Calculations on a Zn atom (neighbours O at 1.90, 1.92 and 2.05 Å; nearest metal Zn at 2.88 Å; 2.09 Å from the defect) at an O vacancy with one H 4.0 Å away (charge 0; as H on metal; the missing O was bonded to 2 In and 2 Zn; the metals nearest to the vacant site are Ga at 1.8 Å, In at 2.0 Å, Zn at 2.1 Å, Zn at 2.8 Å and Zn at 3.3 Å) in amorphous indium gallium zinc oxide with an atomic ratio of In:Ga:Zn = 1:1:2 with HSE06 on r²SCAN geometries (remark: not checked against measurements; a learned potential made the glass; the isotropic part lacks core polarization; this form is never the stable one in HSE06) yield a ⁶⁷Zn isotropic hyperfine parameter A$_{iso}$ of 31.8 MHz, a smallest-magnitude ⁶⁷Zn A-tensor principal component of 24.3 MHz, a ⁶⁷Zn hyperfine coupling A$_{yy}$ (intermediate-magnitude principal value) of 28.4 MHz and a ⁶⁷Zn hyperfine coupling A$_{zz}$ (largest-magnitude principal value) of 42.6 MHz.
With r²SCAN on HSE06 geometries, we obtain for C on N's site next to Si on N's site in beta-Si3N4 (P63/m) (charge -1, spin 1/2, on the N site with 3 Si at a mean 1.73 Å and the N site with 3 Si at a mean 1.73 Å, about C1 symmetry, nucleus: Si with 4 N at 1.69 to 1.74 Å, 3.05 Å from the atom with the most spin) (remark: this charge is never the stable one) a net unpaired spin inside the atomic Voronoi polyhedron of 0.012 electrons.
Calculations on an In atom (bonded to 5 O at 2.06 to 2.19 Å; 3.3 Å from the defect's centre; 1.3 Å into the amorphous In2O3 from the interface) at an O vacancy with 2 La in place of 2 Hf beside it (charge 0; 1.6 Å into the amorphous HfO2 from the interface) in a stack of a-HfO$_2$/a-In$_2$O$_3$ stack with PBEsol ΔSCF on HSE06 geometries (remark: atoms' shifts narrowly missed their lab check; one small model of the interface; includes a wider rearrangement of the stack) yield an E$_B$ − ⟨E$_B$⟩ for In 3d (average taken inside the amorphous In$_2$O$_3$ without the defect) of 0.30 eV, an initial-state component of the In 3d binding-energy shift, referenced to the average peak position inside the pristine a-In$_2$O$_3$ of 0.31 eV and an In 3d final-state shift, referenced to the mean peak position in the interior of the pristine amorphous In$_2$O$_3$ of -0.01 eV.
With rev-vdW-DF2, we obtain for monolayer SnS2 on a polar monolayer of CuGaP2Se6 (√3×√3 on 1×1 cells, rotated by 30°, the polar layer strained to fit, as the polar layer's dipole switches from away from SnS2 to toward it) (remark: not checked against measurements; sensitive to the choice of valence shells) an area-normalised change in total energy of -1.07 meV/Å^2.
With PBEsol + non-self-consistent spin-orbit coupling on rescaled r²SCAN geometries, we obtain for a free-standing 3.95 nm thick (111) film of rhodium (Rh) (Fm$\bar{3}$m) (18 atomic layers thick, [1$\bar{2}$1] transport direction, T = 300 K) (remark: not checked against measurements; functionals differ widely on its moments) a conductance per unit width in the ballistic limit of 90.5 G₀/nm, a ballistic Landauer conductance per cross-sectional area G/A of 1.79 ×10¹⁵ S/m², a ballistic conductance per unit area relative to bulk of 0.784 and a σ/σ$_{bulk}$ in the constant relaxation time approximation with τ = τ$_{bulk}$ of 0.667.
With r²SCAN+rVV10, we obtain for a surface Mo atom (bonded to 10 Mo, and to 2 C of the adsorbate; 0.1 Å above the adsorbate-free surface's top heavy atom; one of 2 alike) beside intact adsorbed SiPh(OMe)3 on bare Mo(110) (coverage 0.65 per nm²) a minimum bond distance r$_{min}$(Mo–Mo) of 2.73 Å, a max. Mo-Mo bond distance of 3.15 Å, a shortest Mo–C bond length to the adsorbate of 2.20 Å and a longest surface–adsorbate Mo–C bond of 2.49 Å.
Calculations on a B atom occupying a Si lattice site paired with an Al atom occupying a Si lattice site (B$_{Si}$–Al$_{Si}$) in hafnium silicate (HfSiO$_4$) (I4$_1$/amd) (charge -1, spin 1/2, about Cs symmetry, nucleus: Hf with 8 O at 2.07 to 2.31 Å, 2.31 Å from the atom with the most spin) with DFT-HSE06 (remark: the isotropic part lacks core polarization) yield an isotropic hyperfine coupling constant of ¹⁷⁷Hf of -11.3 MHz and an axial part (A∥ − A$_{iso}$)/2 of the ¹⁷⁷Hf hyperfine tensor of -0.65 MHz.
With rev-vdW-DF2, we obtain for atomic Cl adsorbed on Si-terminated tetragonal MoSi2(112) precovered with 3.6 (Cp) per nm² (surface cell area 1.65 nm²) (remark: the search may have missed a lower arrangement of the layer) an adsorbate net charge from Bader charge analysis of -0.73 e, an adsorption-induced work function change of 0.13 eV and a highest harmonic wavenumber of the adsorbate of 282 cm⁻¹.
Calculations on gaseous TaCl4(NC4H8) (name: tetrachloro(pyrrolidino)tantalum) with binary-encounter-Bethe (BEB) theory on G0W0 levels//ωB97X-D3(BJ) (remark: not checked against measurements) yield a maximum total electron-impact ionization cross section of 31.2 Å² and an electron energy E$_{max}$ at peak ionization cross section of 70 eV.
Calculations on a Zn atom (bonded to 3 O at 1.86 to 1.98 Å) in amorphous In-Zn-O with In:Zn = 1:3 (defect-free quenched configuration #7) with r²SCAN with semicore states (remark: such values missed their lab check; a learned potential made the glass) yield a ⁶⁷Zn C_Q of 46.5 MHz.
Calculations on dissolved Zr in Al1 Os1 (Pm$\bar{3}$m) (rich limits from the elemental reference phases or the onset of spontaneous vacancy formation, neglecting secondary compound phases) with DFT-r2SCAN (remark: this method missed its lab check; this route is in doubt) yield an equilibrium activation energy Q for diffusion via Os vacancies in the Os-rich limit, measured from its lowest-energy site of 5.41 eV, an activation energy for Al-vacancy-mediated diffusion at equilibrium under Os-rich conditions, referenced to the most stable site of 6.16 eV, an activation energy for Os-vacancy-mediated diffusion at equilibrium under Al-rich conditions, referenced to the most stable site of 3.33 eV and an equilibrium activation energy Q for diffusion via Al vacancies in the Al-rich limit, measured from its lowest-energy site of 7.63 eV.
Calculations on the F interstitial paired with a P atom occupying a Si lattice site (F$_{i}$–P$_{Si}$) in 4H-silicon carbide (4H polytype, charge +1, spin 1/2, on the quasi-cubic site of Si, about C1 symmetry, nucleus: C with 4 Si at 1.87 to 1.89 Å, 2.68 Å from the atom with the most spin) with DFT-HSE06 (remark: this charge is never the stable one) yield an A$_{iso}$(¹³C) of 37.8 MHz, a ¹³C anisotropic hyperfine parameter b (A∥ = a + 2b) of 6.01 MHz, a net unpaired spin inside the atomic Voronoi polyhedron of 0.059 electrons, a s-orbital spin population in the atom's PAW sphere of 0.006 electrons and a p-orbital spin population in the atom's PAW sphere of 0.031 electrons.